- Mg17Al11Si (space group Cm), (11-1) surface: r2SCAN r2SCAN molecular adsorption energy of NH3 -0.97 eV
- BaSrAs3 (space group Pnna, No. 52), (101) surface: r2SCAN r2SCAN molecular adsorption energy of NH3 -0.75 eV
- SmCoSi2 (space group Cmcm, No. 63), (110) surface: r2SCAN r2SCAN molecular adsorption energy of NH3 -1.06 eV
- eta2-CuAl, (31-3) surface: r2SCAN r2SCAN molecular adsorption energy of NH3 -1.07 eV
- NiAs-type CuSn, (11-22) surface: r2SCAN r2SCAN molecular adsorption energy of NH3 -0.67 eV
- CrB-type SrSi, (010) surface: r2SCAN r2SCAN molecular adsorption energy of NH3 -0.63 eV
- B1 ScS, (100) surface: r2SCAN r2SCAN molecular adsorption energy of NH3 -0.80 eV
- Sr2AgGe2 (space group C2/m, No. 12), (20-1) surface: r2SCAN r2SCAN molecular adsorption energy of NH3 -0.75 eV
- TiV2N (space group P4/nmm), (001) surface: r2SCAN r2SCAN molecular adsorption energy of NH3 -0.71 eV
- MgGa2SiAs4 (space group I-42m, No. 121), (102) surface: r2SCAN r2SCAN molecular adsorption energy of NH3 -1.44 eV
- Mo5GeB2 (space group I4/mcm), (001) surface: r2SCAN r2SCAN molecular adsorption energy of NH3 -1.13 eV
- GeSb3Se6 (space group R3, No. 146), (0001) surface: r2SCAN r2SCAN molecular adsorption energy of NH3 -0.32 eV
- TiP-type HfAs (space group P63/mmc, No. 194), (10-10) surface: r2SCAN r2SCAN molecular adsorption energy of NH3 -1.33 eV
- Sc5AsS4 (space group Immm, No. 71), (010) surface: r2SCAN r2SCAN molecular adsorption energy of NH3 -0.93 eV
- Zr2MoIn (space group P4/mmm, No. 123), (001) surface: r2SCAN r2SCAN molecular adsorption energy of NH3 -0.94 eV
- ScZr2N3 (space group Immm, No. 71), (103) surface: r2SCAN r2SCAN molecular adsorption energy of NH3 -0.73 eV
- Mg2Si (space group Pnma), (100) surface: r2SCAN r2SCAN molecular adsorption energy of NH3 -0.93 eV
- rock-salt LaBi, (100) surface: r2SCAN r2SCAN molecular adsorption energy of NH3 -0.84 eV
- SrMg6In2 (space group P4/mmm, No. 123), (112) surface: r2SCAN r2SCAN molecular adsorption energy of NH3 -0.80 eV
- MoP (space group P-6m2), (10-11) surface: r2SCAN r2SCAN molecular adsorption energy of NH3 -1.09 eV
- InGaBi2 (space group I-42d, No. 122), (102) surface: r2SCAN r2SCAN molecular adsorption energy of NH3 -0.87 eV
- PrCoC2 (space group Cc, No. 9), (010) surface: r2SCAN r2SCAN molecular adsorption energy of NH3 -0.80 eV
- LiCuMnO4 (space group Imma), (110) surface: r2SCAN r2SCAN molecular adsorption energy of NH3 -1.17 eV
- Li2Sr3Sn5 (space group Cmcm, No. 63), (010) surface: r2SCAN r2SCAN molecular adsorption energy of NH3 -0.62 eV
- FeAlSi (space group I4mm, No. 107), (100) surface: r2SCAN r2SCAN molecular adsorption energy of NH3 -0.86 eV
- Ca6Zn2O (space group P21/c), (10-4) surface: r2SCAN r2SCAN molecular adsorption energy of NH3 -0.91 eV
- Ba2CuZn (space group P63/mmc), (0001) surface: r2SCAN r2SCAN molecular adsorption energy of NH3 -0.49 eV
- La4Bi2O (space group I4/mmm), (001) surface: r2SCAN r2SCAN molecular adsorption energy of NH3 -0.85 eV
- CsCl-type LaZn (space group Pm-3m, No. 221), (211) surface: r2SCAN r2SCAN molecular adsorption energy of NH3 -0.79 eV
- L21 Ni2TaGa, (110) surface: r2SCAN r2SCAN molecular adsorption energy of NH3 -1.51 eV
- DyMn2Si2 (space group I4/mmm, No. 139), (001) surface: r2SCAN r2SCAN molecular adsorption energy of NH3 -0.89 eV
- LiCa4Ga (space group F-43m), (111) surface: r2SCAN r2SCAN molecular adsorption energy of NH3 -0.78 eV